Simulation summary

When HgIn2Te2 (R-3m) is calculated with r²SCAN+rVV10, the formation energy from the elements is -0.25 eV/atom.